Calculated properties

diffusion of Ru along the Rh(111)–β-Si3N4(0001) coincidence boundary, coincidence-site match of 25:3 surface cells, θ = 30°, Si3N4 strain 2%, 2%; RPBE (remark: the same calculation in r2SCAN missed its lab check; an idealized interface); energy difference between substitutional Ru and the most stable state of Ru there 0.00 eV; relative energy of the substitutional Ru–vacancy pair on Rh sites, referenced to the most stable Ru state there 0.71 eV; energy difference between the Ru interstitial or interstitialcy and the most stable state of Ru there 1.42 eV
Pt(CO)2(pyridine) → Pt(CO)2 + pyridine, isolated molecules, py: pyridine; B2GP-PLYP-D3(BJ)//ωB97X-D3(BJ) (remark: not checked against measurements); D_0 0.72 eV
single Cl atom inserted into amorphous Mo2C, average over simulation cells; DFT-r2SCAN (remark: not checked against measurements; a site's energy may be too low, if the glass itself settled; a most stable site has a host atom moved to another place, and a lower one may have been missed; an unconverged hop may be higher; the glass itself settled at a site, which makes this unsure; a learned potential made the glass); ΔE_ZPE for the activation energy of diffusion -0.01 eV
MoSi2 (space group I4/mmm), Co migration by the interstitial mechanism; DFT-r2SCAN; net atomic charge of Co from Bader analysis, lowest-energy state -2.42 e; magnetic moment of the cobalt atom in the minimum-energy configuration 0 μ_B; relaxation volume in the lowest-energy state 16.4 Å³; closest Co-Si contact in the lowest-energy structure 2.03 Å; closest Co-Mo contact in the lowest-energy structure 2.60 Å
amorphous In-Ga-Zn oxide (In:Ga:Zn = 3:2:1), Ga atom (bonded to 4 O; 3.68 Å from the defect) at an O vacancy holding one H (charge +1; as H on metal; the missing O was bonded to 1 In, 1 Ga and 2 Zn; nearest metals In at 2.0 Å, Zn at 2.1 Å, Zn at 2.3 Å, Ga at 2.5 Å and In at 3.6 Å); LAK on r²SCAN geometries (remark: such values missed their lab check; a learned potential made the glass; includes a lasting rearrangement of the glass); gallium-71 quadrupolar coupling C_Q 4.3 MHz
ordered Ga0.25Al0.75P (space group P-43m, cubic), Pt at an interstitial site, alloy with ordered site occupancies; DFT-HSE06 (remark: a lower state may be missing; a charge may not be stable; this method missed its lab check); most positive stable charge state 2 e
free-standing Hf0.5Zr0.5O2 slab (parent phase: polar orthorhombic Pca21, orientation: (011), cation layers: 8), polar axis: c, ordering: alternate Hf and Zr planes, adsorbate loading per face: 3 HCl per 37 Å²; one-shot HSE06 on r²SCAN+rVV10 orbitals and geometries (remark: not checked against measurements; it may have no barrier to the lower form; some molecules are loosely bound and turn easily; sensitive to the arrangement of H; only metastable; the k-mesh can miss a band edge); Eea relative to the bulk conduction-band edge (negatively polarised face) 3.41 eV
Zn substitution for Si at the (011) TB of C54 TiSi2, areal solute density 1/1.13 nm⁻², indices referred to a cell with a < b < c; RPBE (remark: not checked against measurements; the fracture surfaces are metastable); Rice-Wang embrittlement energy per solute atom, signed negative for embrittlers and positive for cohesion enhancers, solute at its lowest-energy site on either fracture surface -1.02 eV